First-principles data

D03 Ta3W | r2SCAN meta-GGA | formation energy -0.04 eV/atom
AgBi3 (Imm2) | r2SCAN+rVV10 | formation energy 0.16 eV/atom
VW2Se2S2 (P-1) | r2SCAN+rVV10 | formation energy -0.72 eV/atom
Ti2AlC (P4/nmm) | r2SCAN meta-GGA | formation energy -0.63 eV/atom
Rb2Ge2O3 (I213) | r2SCAN+rVV10 | formation energy -1.62 eV/atom
Ga2AlV3O12 (P-1) | r2SCAN meta-GGA | formation energy -2.46 eV/atom
HfTi2Nb6Mo (R-3m) | r2SCAN meta-GGA | formation energy 0.05 eV/atom
Sc7TiNb2N10 (R-3m) | r2SCAN meta-GGA | formation energy -2.04 eV/atom